Computed values

| Formula | Symmetry | Method | Effective mass of electrons [m_e] |
|---|---|---|---|
| Cl4 O1 Rb1 U1 | No. 12 | r2SCAN+rVV10 | 24.00 |
| Br4 Li1 Mn1 Tl1 | No. 82 | r2SCAN+U+rVV10 | 12.00 |
| O2 Rb2 Zn1 | No. 72 | r2SCAN | 0.35 |
| AgPdF4 | C2/c | r2SCAN | 4.30 |